First-principles data

We ran DFT (r2SCAN) on MgCd$_7$O$_8$ (space group No. 156) and found that its a-axis length is 7.183 Å and its length of lattice vector c is 5.598 Å.
When substitutional bismuth on the indium site in In$_2$Si$_2$O$_7$ (space group No. 12) (1/6 substitution) is calculated with hybrid DFT (HSE06), the theoretical largest gap near E$_F$ is 4.441 eV and the theoretical HOMO-LUMO energy gap ΔE$_{HL}$ is 4.441 eV.
We ran WC on the (010) surface of GaAlBAs3 (space group Cm) (7.5 Å film) (remark: doubtful: it includes the strain energy of another functional's geometry) and found that its surface formation energy is 0.76 J/m2.
When substitutional arsenic on the selenium site in SbSeCl (space group No. 186) (1/18 substitution) is calculated with BEEF-vdW, the substitution energy is 1.40 eV.
When a (001) film of Cu3Sn (about 10 Å thick, with Ti for the outermost Sn) is calculated with hybrid DFT (HSE06), the average DOS within approximately ±0.2 eV of the Fermi level is 0.494 states/eV per atom.
When a thin film exposing the (110) face of ScAuAg (around 7 Å in thickness) is calculated with DFT (PBEsol), the average DOS within approximately ±0.2 eV of the Fermi level is 0.694 states/eV per atom.
We ran DD-r²SCANH on substitutional selenium on the chlorine site in Na$_3$InCl$_6$ (space group No. 148) (1/18 substitution) and found that its theoretical HOMO-LUMO energy gap ΔE$_{HL}$ is 3.829 eV, its total magnetic moment per cell is 1 μB and its maximum site-projected spin moment is 0.555 μB.
We ran DFT (PBEsol) on As substituting for Si (site 2 of 4) in Sn2GeSi2 (space group P1) (1 in 12) and found that its substitution energy is 0.29 eV.
We ran DFT (r2SCAN) on SrSnP$_2$O$_8$ (space group No. 147) and found that its a-axis length is 4.871 Å and its length of lattice vector c is 7.463 Å.
When Cd$_3$STe$_2$ (space group No. 44) is calculated with HISS+SOC, the theoretical E$_g$^dir is 1.523 eV.
We ran DFT (PBEsol) on NpOS (space group P4/nmm) and found that its formation energy from the elements is -2.21 eV atom⁻¹.
When glaserite-type K$_3$ErV$_2$O$_8$ (space group No. 164) is calculated with TASK (remark: doubtful), the theoretical largest gap near E$_F$ is 2.568 eV.
We ran OFR2 on substitutional silver on the rhodium site in La$_5$Rh$_2$Au (space group No. 69) (1/8 substitution) and found that its average DOS within approximately ±0.4 eV of the Fermi level is 1.069 states/eV per atom.
We ran DFT (PBEsol) on Ti$_2$VMoC$_4$ (space group No. 160) and found that its atomic volume is 9.6 A^3/atom.
When a neutral vacancy on the zinc sublattice in Zn$_2$Ga$_3$Al$_6$ (space group No. 166) (44-atom supercell) is calculated with DFT (r2SCAN), the average DOS within approximately ±0.4 eV of the Fermi level is 0.327 states/eV per atom.
When the (001) surface of TaW2Mo8 (space group C2/m) (5.9 Å film) is calculated with DFT (r2SCAN), the average DOS within approximately ±0.2 eV of the Fermi level is 0.963 states/eV per atom.
When the Co$_4$PdNi(11$\bar{2}$0) surface (space group No. 187) (6.3 Å thick film) is calculated with hybrid DFT (HSE06), the theoretical E$_g$ is 0.00 eV.
We ran DFT (PBEsol) on Na substituting for Sr (next to 4 Ag and 3 Ga) in Sr2AgGa (space group P21/m) (1 in 16) and found that its substitution energy is 0.71 eV.
When the Nb$_5$Ru$_6$Pd(001) surface (space group No. 71) (12.7 Å thick film) is calculated with hybrid DFT (HSE06), the average DOS within approximately ±0.2 eV of the Fermi level is 0.540 states/eV per atom.
When a neutral vacancy on the gallium sublattice (next to 3 Se and 1 Te) in Cu$_3$Ga$_3$Se$_2$Te$_4$ (space group No. 9) (24-atom cell, chemical potentials of the pure elements) is calculated with SevenNet-l3i5 (machine-learned potential), the energy of formation is 2.06 eV.
When Ti$_3$AgCu$_4$ (space group No. 25) is calculated with DFT (r2SCAN), the a-axis length is 2.644 Å, the lattice constant b is 8.988 Å and the length of lattice vector c is 4.746 Å.
We ran DFT (PBEsol) on SnGe$_4$SSe$_4$ (space group No. 160) and found that its theoretical E$_g$ is 0.30 eV.
We ran DFT (r2SCAN) on the TaPtNiCu(100) surface (space group No. 119) (7.5 Å thick film) and found that its mean nearest-neighbour distance is 2.585 Å, its film thickness measured between the outermost atomic centers is 5.879 Å and its minimum interatomic distance is 2.505 Å.
We ran DFT (PBEsol) on K$_2$Al$_2$SeS$_3$ (space group No. 1) and found that its strong optical absorption onset E$_{onset}$ at 10 μm⁻¹ is 4.188 eV, its reflectance R at λ = 589 nm is 14.06 %, its n(589 nm) is 2.200, its 589 nm extinction coefficient is 0.000, its n(193 nm) is 2.484 and its 193 nm extinction coefficient is 1.696.